Simulation summary

crystal	system	functional	remark	result
surface reaction cyclo[C(CH2CH3)CH2CH2CH2CH](ads) → cyclo[C(CH2CH3)CH2CH2CHCH](ads) + H(ads) on Rh(211)	-	harmonic transition-state theory on optB88-vdW//rev-vdW-DF2	the same calculation in rev-vdW-DF2 missed its lab check on barriers	log10 of the forward rate constant in s⁻¹ at 200 °C 10.2; log10 of the forward rate constant in s⁻¹ at 300 °C 10.7; log10 of the forward rate constant in s⁻¹ at 400 °C 11.1; log10 k_b (s⁻¹ per site, unit coverages) at 300 °C 7.1; log10 of the reaction probability per incident gas molecule at 300 °C 0.0
the reaction MoCl* → Mo* + Cl* on Si-terminated tetragonal MoSi2(112) precovered with 12.1 O per nm²	1.24 nm² cell	harmonic transition-state theory on r2SCAN+rVV10//rev-vdW-DF2	the same calculation in rev-vdW-DF2 missed its lab check on clean surfaces' barriers; the surface itself rearranges; the layer rearranges into a higher form than its reference, and a lower one may exist; an adsorbed atom has sunk below the surface; the layer has a lower arrangement that the search missed; the saddle has no imaginary mode on a rigid slab; may include a further rebuilding of the surface	log10 of the forward rate constant in s⁻¹ at 200 °C 11.4; log10 of the forward rate constant in s⁻¹ at 300 °C 11.6; log10 of the forward rate constant in s⁻¹ at 400 °C 11.7; log10 k_b (s⁻¹ per site, unit coverages) at 300 °C 1.9